Simulation summary

According to PBEsol on r2SCAN geometries, an extra Mg atom in amorphous GeO2 (charge +2, Fermi level at mid-gap, mean over cells' lowest sites) (remark: not checked against measurements; a learned potential made the glass) has a solution energy (against bulk Mg) of -3.58 eV and a solution energy (against a free Mg atom) of -5.29 eV.
According to PBEsol on r2SCAN geometries, $\mathrm{Hf_{Al}}$ in nickel monoaluminide (Pm-3m) (remark: not checked against measurements) has a solution energy (against bulk Hf and bulk Al) of 0.81 eV.
According to DFT (r2SCAN), H trapped at a vacancy of Sc in scandium trialuminide (Pm-3m) (H next to 4 Al and 1 Sc, including the vacancy's formation, H taken from H2 gas, removed Sc referred to the pure element) (remark: not checked against measurements) has a solution energy (without zero-point energy) of 3.05 eV and a solution energy (with zero-point energy) of 3.04 eV.
According to DFT (r2SCAN), F trapped at a vacancy of Co in cobalt aluminide (Pm-3m) (F next to 1 Co and 4 Al, including the vacancy's formation, F taken from HF with release of H2, removed Co referred to the pure element) (remark: not checked against measurements; run without spin, though r2SCAN would give the crystal moments) has a solution energy (without zero-point energy) of 2.48 eV and a solution energy (with zero-point energy) of 2.40 eV.